DFT-r2SCAN gives tungsten substituting for scandium at the Σ3 (112)[1-10] symmetric tilt grain boundary in L1_2 Al₃Sc (site of lowest segregation energy, one solute atom per 1.64 nm²) a distance from the W solute to the nearest Al atom of 2.67 Å, a Bader charge of solute W of -3.55 e and a W solute Voronoi volume of 15.5 Å³.